Simulation summary

| crystal | symmetry | theory | result |
|---|---|---|---|
| NiRuGaAl | F4̄3m | r2SCAN | g(EF) 0.42 per eV per atom |
| BaBi₇Ti₆O₂₄ | P1 | r2SCAN | E_hull 20 meV atom⁻¹; cohesive energy per atom 5.37 eV atom⁻¹; volumetric mass density 7.57 g/cm³; formation enthalpy with spin-orbit coupling -2.277 eV atom⁻¹ |